DFT results

Formula	Symmetry	System	Method	Remark	Result
Ta3Mo2Rh	P4/mmm	-	r2SCAN	-	enthalpy of formation -0.31 eV per atom
WPt3	P4/mmm	on the lattice of WNi3	TPSS	-	mean density of states in a window of roughly ±0.2 eV centred on E_F 0.544 states/eV per atom; Fermi velocity averaged over the Fermi surface 6.535 10⁵ m/s
Cu2Ni5	Immm, No. 71	-	r2SCAN	-	ρ_calc 9.275 g/cm^3; mean nearest-neighbor separation 2.453 Å; lattice parameter a 2.484 Å; unit cell dimension b 3.487 Å; lattice constant c 17.39 Å; average of the 12 shortest interatomic distances from the Ni site 2.475 Å
CFN	I4mm, No. 107	-	SevenNet-0+D3(BJ) (machine-learned potential)	without LO-TO splitting	ω_max(Γ) 2453 1/cm
FeAg2ZnO4	P2/m	spins parallel	PBEsol	-	lattice parameter a 5.223 Å; unit cell dimension b 2.918 Å; lattice constant c 6.374 Å; ρ_calc 7.168 g/cm^3; mean nearest-neighbor separation 1.946 Å
BiF6Tl	Fm-3m, No. 225	-	r2SCAN	-	hole effective mass (harmonic mean over directions) 0.746 m_e
LuBiH2O2S2	Pm	-	r2SCAN	-	computed minimum direct band gap 2.731 eV
Co2MgTa	Fm-3m, No. 225	-	N12	-	enthalpy of formation -0.16 eV per atom
D022 VPt3	I4/mmm	-3% uniaxial strain along [001]	r2SCAN	-	average lateral strain 1.099 %
AsO2	Pmna	at 4.5 GPa	HSE06+D3(BJ)	-	computed energy band gap 0.00 eV
PtCu5Co4	P3m1	-	r2SCAN	-	net magnetization 0.70 Bohr magnetons per atom
La2Ni4P3	I-4m2, No. 119	-	MACE-MPA-0 (machine-learned potential)	-	compression modulus 121 GPa